{"compound": "Sr2HfSiO6", "space_group": "Fm-3m", "system": "(110) surface, 8.2 Å film", "method": "HSE06@PBE", "conduction band minimum below the vacuum level [eV]": 3.6}
{"compound": "Sc4GaN5", "space_group": "C2/m", "system": "(110) surface, 11.9 Å film", "method": "DFT-PBEsol", "conduction band minimum below the vacuum level [eV]": 2.9}
{"compound": "Bi3SbTe6", "space_group": "Pm", "system": "sheet, 2 layers", "method": "PBE+D3(BJ)", "remark": "doubtful", "conduction band minimum below the vacuum level [eV]": 4.4}
{"compound": "diamond cubic Si", "space_group": "Fd-3m", "system": "(111) surface, 12.6 Å film, hydrogen-capped", "method": "HSE06@PBE", "conduction band minimum below the vacuum level [eV]": 3.5}
{"compound": "Li2PdH4", "space_group": "I4/mmm", "system": "(101) surface, 7.4 Å film", "method": "SCAN", "conduction band minimum below the vacuum level [eV]": 3.5}
{"compound": "SnSSe", "space_group": "P3m1", "system": "sheet, 3 layers", "method": "revPBE+D3(BJ)", "remark": "doubtful", "conduction band minimum below the vacuum level [eV]": 4.9}
{"compound": "InGa₅Te₆", "space_group": "Cm", "system": "sheet, 2 monolayers", "method": "rev-vdW-DF2", "conduction band minimum below the vacuum level [eV]": 4.0}
{"compound": "BaTe3", "space_group": "P-421m", "system": "(100) surface, 7.9 Å film", "method": "DFT-PBEsol", "conduction band minimum below the vacuum level [eV]": 4.2}
{"compound": "ZnSiN₂", "space_group": "R3m", "system": "(112̄0) surface, thickness t = 4.6 Å", "method": "DFT-PBE", "conduction band minimum below the vacuum level [eV]": 4.5}
{"compound": "HfZrO₄", "space_group": "P2₁/m", "system": "(010) surface, thickness t = 7.2 Å", "method": "PBE0@PBE", "conduction band minimum below the vacuum level [eV]": 1.4}
{"compound": "BaFe₂P₂O₈", "space_group": "P1̄", "system": "(100) surface, thickness t = 4.0 Å", "method": "DFT-r2SCAN", "conduction band minimum below the vacuum level [eV]": 3.5}
{"compound": "rock-salt PbTe", "space_group": "Fm-3m", "system": "(110) surface, 11.4 Å film", "method": "DFT-PBEsol", "conduction band minimum below the vacuum level [eV]": 4.3, "lab value": "PbTe (Fm-3m): electron affinity = 4.7 eV"}
{"compound": "tetragonal ZrO₂", "system": "(100) surface, thickness t = 7.2 Å", "method": "DFT-PBE", "conduction band minimum below the vacuum level [eV]": 2.6, "lab value": "ZrO2 (phase not stated): electron affinity = 2.5 eV"}
{"compound": "ZrSnS4", "system": "sheet", "method": "DFT-PBE", "conduction band minimum below the vacuum level [eV]": 6.2}
{"compound": "GeSb₂SeTe₃", "system": "neutral selenium vacancy defect (Vac_Se) in a sheet, calculated in a cell of 28 atoms", "method": "DFT-PBEsol", "remark": "doubtful", "conduction band minimum below the vacuum level [eV]": 4.1}
{"compound": "AlBN₂", "space_group": "P3m1", "system": "(112̄0) surface, thickness t = 4.3 Å", "method": "DFT-PBE", "conduction band minimum below the vacuum level [eV]": 3.4}